Simulation summary

r²SCAN+rVV10 gives GaN in the flat-layer P6_3/mmc-type hexagonal structure (planarity imposed), 4.17% of cation sites occupied by B (film constrained in plane to the (0001) net of the wurtzite phase, equibiaxial strain -3%, alloy modeled by one Ga46B2N48 SQS) (remark: not checked against measurements) an energy relative to the wurtzite film of 645.8 meV per formula unit. harmonic transition-state theory on RPBE//rev-vdW-DF2 gives the reaction Ru(EtCp)(dmpd)* → Ru(cyclo[C(CHCH3)CHCHCHCH])(dmpd)* + H* on Ru(0001) precovered with 7.5 NH per nm² (1.59 nm² cell, dmpd: 2,4-dimethylpentadienyl) (remark: any barrier to entering the layer is left out; may be too fast, as any rise to the separated fragments isn't counted) a log10 of the reaction probability per collision from the gas (300 °C, if the layer doesn't block it) of -23.9. r²SCAN+rVV10 predicts that the reaction Al* + 3 F* + 2 SiH4(g) → Al vacancy + AlH2F(g) + 2 SiH3F(g) at a top Al atom (originally bonded to 2 O and 2 F) on am-Al2O3 with 7.2 F per nm² of surface (surface area of 1.11 nm² per cell) (remark: this method missed its lab check on which materials etch; one patch of a glass that a learned potential made; the surface is metastable, as it has a lower form) has an overall reaction energy per atom removed of 4.48 eV. HSE06 on r²SCAN geometries predicts that an O atom (bonded to 1 Ga and 3 Zn; 2.62 Å from the defect) at an O vacancy holding one H (charge -1; as H on metal; the missing O was bonded to 1 In, 1 Ga and 2 Zn; nearest metals Ga at 1.7 Å, Zn at 2.0 Å, Zn at 2.4 Å, In at 3.1 Å and Ga at 3.2 Å) in am-InGaZnO4 (remark: such values missed their lab check; a learned potential made the glass; it may ionize in a larger cell; metals trap two of the electrons, and in HSE06 such forms are almost never as stable as charge +1; the sign means little, as η is near 1) has a quadrupole coupling C_Q of ¹⁷O of -1.68 MHz. r²SCAN+rVV10 predicts that an isolated Ru adatom on O-covered W(110) (0.5 ML O in threefold hollows, 2×1 structure) (incl. any reaction with the surface) (remark: this method missed its lab check; it reacts with the surface, and a lower structure may well be missing) has a binding energy against the free atom (positive if bound) of 4.97 eV. rev-vdW-DF2 predicts that the elementary step TiI2* + * → TiI* + I* on C54-TiSi2(111) with Si termination (remark: this method missed its lab check) has an activation barrier from the adsorbed reactant of 0.24 eV. r²SCAN+rVV10 gives Pca2₁ Hf0.25Zr0.75O2 with 3.12% Ca on cation sites, compensated by vacancies on 1.56% of O sites (fully relaxed Zr24Hf7CaO63 supercell, one special quasi-random structure) (remark: not checked against measurements) a Hill bulk modulus of 211 GPa and a Hill shear modulus of 104 GPa. ωB97M-V without VV10//ωB97X-D3(BJ) predicts that gaseous InH3(OH2) (name: aquatrihydridoindium) (remark: not checked against measurements) has a mean static electronic polarizability of 7.51 Å³. GGA-PBEsol predicts that Al0.67Sc0.33N in the flat-layer P6_3/mmc-type hexagonal structure (planarity imposed), 16.7% of cation sites occupied by B (film constrained in plane to the (0001) net of the wurtzite phase, equibiaxial strain +1%, alloy modeled by one Al24Sc16B8N48 SQS) (remark: not checked against measurements) has an energy relative to the wurtzite film of 161.7 meV per formula unit. HISS + one-dimensional multiphonon theory with HSE06 coupling gives N on Si's site in β-Si3N4 (space group P63/m) (net spin 0 μB at charge -1 and 1 μB at charge -2) (remark: other routes probably dominate; such values missed their lab check badly, and real capture can be far faster) a direct multiphonon capture cross-section at 300 K (hole capture at charge -2) of 4.9e-19 cm². DFT-LDA predicts that perovskite SrTiO3 with 1 Sr replaced by La and 1 O by N in a supercell of 4 formula units (most stable configuration found, fully relaxed, P1 symmetry, pseudocubic a ≤ b ≤ c, clamped single-domain values at 0 K) (remark: the same calculation in r2SCAN+rVV10 missed its lab check; the cell is polar, so this may be a frozen ferroelectric's response; omits the quantum motion that keeps real SrTiO3 non-polar) has a permittivity between fields of ±1 MV/cm (along a) of 139, a polarization induced by 1 MV/cm (along a, in the stiffer sense) of 11.04 μC/cm², an energy density stored at 1 MV/cm (along a, in the stiffer sense) of 4.90 J/cm³, a polarization induced by 1 MV/cm (along a, in the softer sense) of 13.36 μC/cm² and an energy density stored at 1 MV/cm (along a, in the softer sense) of 6.11 J/cm³. rev-vdW-DF2 gives the reaction RuO4* → RuO3* + O* on Al-terminated RuAl(100) precovered with 2.8 CH3CH(CH2)CH3 per nm² (1.07 nm² cell) (remark: this method missed its lab check on clean surfaces' barriers; the barrier may be too high, as the path starts above the reactants' lowest state; no saddle, and the path may rise further) an energy of the proposed path's top relative to the gas-phase reactant of -6.71 eV. r²SCAN gives a free-standing [110] nanowire (d = 1.21 nm) of cubic NTi (space group Fm-3m, No. 225) (wire stoichiometry Ti18N18, 36 atoms in the 1D unit cell, temperature 300 K, axial current flow) (remark: not checked against measurements; magnetic here, unlike the bulk, perhaps spuriously) a ballistic conductance of 3.09 G₀, a ballistic conductance per cross-sectional area of 0.210 ×10¹⁵ S/m², a ratio to the bulk's ballistic conductance per area of 0.167, a ratio to the bulk's conductivity (at the same constant relaxation time) of 0.0711 and a share of the ballistic conductance in the better-conducting spin channel of 50 %. GGA-PBEsol gives the Co_n cluster (n = 2) adsorbed on a 1T-phase HfS2 monolayer (before reaction with the surface) (remark: the same calculation in r2SCAN+rVV10 missed its lab check; rests on an intact structure that is metastable against reacting with the surface) an energy of the heaped or upright form less the flat-lying form of 2.07 eV. rev-vdW-DF2 gives the band of the Si-O stretch of OH bonded to Si (mixed with the bend of OH bonded to Si; motion of the slab's own bonds; the lower in wavenumber of 2 such; 4 modes per cell) on Si0.5Ge0.5(100), with OH on each dimer's Si and H on its Ge, on alternate sides of the row (in-plane cell area of 1.2 nm²) (remark: one random arrangement of the alloy) a harmonic wavenumber (intensity-weighted mean) of 779 cm-1. r²SCAN+rVV10 gives antipolar orthorhombic (Pbca) HfO2 doped with 3.12 cat.% Ca, charge-compensated by oxygen vacancies on 1.56% of the O sites (in-plane cell vectors of the polar phase's (111) plane scaled by -1% biaxial strain, own orientation of lowest energy, one special quasi-random Hf31CaO63 cell) a mean Bader charge of Ca of 1.57 e, a mean Bader charge of Hf of 2.73 e and a mean Bader charge of O of -1.37 e. rev-vdW-DF2 predicts that CH3N adsorbed on Si-terminated ZrSi2(021) (axes c < a < b) (remark: this method missed its lab check) has a formation energy (against CH4(g), NH3(g) and H2(g)) of -0.14 eV. PBE0-D3(BJ)/SMD//B3LYP-D4 with no outer waters and a literature proton hydration energy gives the aqueous equilibrium C5H6N⁺ ⇌ C5H5N + H⁺ (ligand, in any protonation state: pyridine) (remark: the same calculation in ωB97M-V/SMD missed its lab check; the method's mean absolute error on like measurements is 3.8 log units) a pKa at 25 °C of 5.8. r²SCAN+rVV10 predicts that tetragonal (P42/nmc) ZrO2 with Ce on 6.25% of the cation sites (clamped to the polar phase's (111) plane at -3% biaxial strain, in its own lowest orientation, one quasi-random Zr30Ce2O64 cell) (remark: the tetragonal cell is distorted, and is tetragonal only on average) has an effective coordination number of Ce of 7.3, a mean bond length of Ce of 2.295 Å, an effective coordination number of Zr of 6.2, a mean bond length of Zr of 2.132 Å, an effective coordination number of O of 3.2 and a mean bond length of O of 2.143 Å. rev-vdW-DF2//r²SCAN+rVV10 predicts that the reaction [C2H3O2]* + CoCp2 → C5H5* + [C2H3O2]Co(C5H5) (CoCp2 = bis(cyclopentadienyl)cobalt) at a full inhibitor layer of acetic acid (bound by AcOH + OH* → C2H3O2* + H2O; 0.7 per nm²) on methylated amorphous SiO2 (a model of SiOCH), with 2.8 Si-CH3 and 1.4 OH per nm² (1.45 nm² cell) (remark: not checked against measurements; one patch of a glass that a learned potential made; the slab may have a lower form) has a reaction energy (from the separated reactants to the separated products) of 1.42 eV. r²SCAN predicts that the V_Al–H complex in trigonal Al3Ni2 (space group P-3m1, No. 164) (minimum-energy V_Al site, H neighbors: 1 Ni) has a Bader charge of H of -0.37 e and a Bader volume of H of 6.8 Å³. r²SCAN on r²SCAN+rVV10 geometries predicts that one Ne atom in Si42C10O64 model of amorphous silicon oxycarbide containing 9 at.% carbon and no hydrogen (deepest energy well in a single cell, centered 2.92 Å from the closest atom of the undisturbed matrix, with a closest contact of 2.92 Å between Ne and O) (remark: not checked against measurements; the glass is a bond-switching model) has a solution energy (from the free gas, negative if bound) of -0.05 eV. binary-encounter-Bethe (BEB) theory on Hartree-Fock orbitals with an ωB97M-V threshold gives gaseous SiFCl2 (name: dichlorofluorosilyl radical) a peak total electron-impact ionization cross section of 9.26 Å². r²SCAN gives interstitial H in amorphous In-Ga-Zn oxide (In:Ga:Zn = 3:2:1) (charge -1, as a hydroxyl whose O is bonded to In at 2.22 Å, In at 2.23 Å, with the next O 2.11 Å from H) (remark: a learned potential made the glass; this method's wavenumbers just missed their lab check) a harmonic O-H stretch wavenumber of 3679 cm-1, a O-H bond length of 0.969 Å and a Bader charge of H of 0.58 e. DFT-LDA gives wurtzite GaN with Si on 6.25% of the cation sites and compensating vacancies on 2.08% of the cation sites (stress-free, one quasi-random Ga44Si3N48 cell, single domain) (remark: not checked against measurements) an elastic constant C11 of 357 GPa, an elastic constant C12 of 133 GPa, an elastic constant C13 of 97 GPa, an elastic constant C33 of 397 GPa and an elastic constant C44 of 95 GPa. r²SCAN ΔSCF gives a Ga atom (neighbours O at 1.83, 1.84, 1.87 and 1.93 Å; nearest metal Zn at 2.87 Å) in amorphous oxide of Ga and Zn in the atomic ratio 1:5 (undefected host, quenched structure no. 1) (remark: not checked against measurements; a learned potential made the glass) a core-level Ga 2p binding-energy shift (relative to its element's mean in the defect-free film) of 0.09 eV. detailed balance with unit sticking on RPBE//rev-vdW-DF2 predicts that Al(N(CH3)2)Cl2 adsorbed on Al-terminated θ-CuAl2(001) (remark: the same calculation in rev-vdW-DF2 missed its lab check on binding energies) has a log10 of the desorption rate constant in s⁻¹ (200 °C) of 6.5, a log10 of the desorption rate constant in s⁻¹ (300 °C) of 8.5 and a log10 of the desorption rate constant in s⁻¹ (400 °C) of 9.8. rev-vdW-DF2 on r²SCAN+rVV10 geometries gives the reaction Al-O + H2O → Al-OH + H-O of one molecule with one Al-O bond in Al2SiO5 in non-crystalline form (one typical site with d(Al–O) = 1.87 Å, CN(attacked Al) = 5 O, CN(leaving O) = 4 Al, ∠Al–O–Al = 84°, 123° and 138° to this bond) (remark: not checked against measurements; a learned potential made the glass; other bonds change too; the search is unsure in glasses with a metal) an energy of the molecule beside the bond before it reacts (relative to the free gas and the empty glass) of -0.26 eV. HSE predicts that silicon dangling bond with two Si neighbors and one O neighbor, near the interface of a ZrO2/SiO2 bilayer on Si(001) (interface 1 (SiO2 on the upper Si(001) face), 0.6 Å into the Si) (remark: one site in one model; shallow levels aren't counted) has a stable charge with the Fermi level at the VBM of Si of 1 e and a stable charge with the Fermi level at the CBM of Si of 0.00 e. r²SCAN gives LiTaO3 (space group R3c) (LiNbO3-type structure, in tension along [10-11], other stresses relaxed) a volume change (at 1% tensile strain) of 0.5 %, a volume change (at 2.5% tensile strain) of 1.3 %, a volume change (at 5% tensile strain) of 2.8 %, a volume change (at 7.5% tensile strain) of 4.7 %, a volume change (at 8.8% tensile strain) of 6.0 % and a volume change (at 10% tensile strain) of 7.2 %. r²SCAN gives an In atom (neighbours O at 2.04, 2.21, 2.21, 2.23 and 2.29 Å; H at 1.90 Å; nearest metal In at 3.02 Å; 1.9 Å from the defect) at an O vacancy holding one H (charge 0; as H on metal; the missing O was bonded to 3 In; nearest metals In at 1.9 Å, In at 2.1 Å, In at 2.5 Å, Zn at 2.6 Å and In at 3.6 Å) in amorphous InGaZnO_x (In/Ga/Zn molar ratio 3/1/1) (remark: not checked against measurements; a learned potential made the glass; this method's Ga and In couplings were 30 to 70% too small in two measured radicals; the isotropic part lacks core polarization; this form is never the stable one in HSE06) an isotropic ¹¹⁵In hyperfine coupling of 163 MHz, a principal ¹¹⁵In hyperfine value (smallest in size) of 151 MHz, a principal ¹¹⁵In hyperfine value (middle in size) of 152 MHz and a principal ¹¹⁵In hyperfine value (largest in size) of 185 MHz. r²SCAN+rVV10 gives one CO molecule in hydrogenated amorphous silicon (a-Si:H) containing 10% hydrogen (H12Si108 supercell) (solute at rest in its lowest-energy site in one amorphous cell, centred 2.88 Å from the nearest atom of the solute-free host, minimum solute–host separation r(C–Si) = 2.62 Å) (remark: a learned potential made the glass; for the intact gas, which may also react with the glass) a Bader charge of the molecule of -0.26 e, a bond length in the molecule of 1.155 Å, a largest displacement of an atom of the glass of 0.11 Å and a strain energy of the glass of 0.06 eV.